Calculated properties

Formula & Space group & Functional & Small-sphere absorption in water over the 400–700 nm range [μm²/μm³] & Small-sphere absorption in water over the 700–1350 nm range [μm²/μm³] \\
\hline
thulium ruthenium germanide (Tm₂Ru₃Ge₅) & Ibam & r²SCAN & 9.8 & 4.9 \\
intermetallic BaPdAl & Pbcm & r²SCAN & 23 & 4.8 \\
Ti4Ru3Pt & Pmmm & r²SCAN & 7.6 & 4.5 \\
intermetallic Ca₅MgCu & P4/mmm & r²SCAN & 61 & 4.9 \\
BaRhSn5 & P4/mmm & r²SCAN & 13 & 3.9 \\
intermetallic V₄Cr₃Rh & P4/mmm & r²SCAN & 7.7 & 3.9 \\
nickel copper germanide (Ni₂CuGe₄) & R-3m & r²SCAN & 14 & 4.2 \\
intermetallic Ti₂Pd₉Zn & P4/mmm & r²SCAN & 8.9 & 2.4 \\
intermetallic CrRh₂Pd & P4/mmm & r²SCAN & 9.8 & 2.3 \\
Fe2CuGa & P4/mmm & r²SCAN & 20 & 5.5 \\
intermetallic SrCaMgAl & F-43m & r²SCAN & 24 & 8.1 \\
intermetallic MgRhSn₃ & C2/m & r²SCAN & 12 & 4.1 \\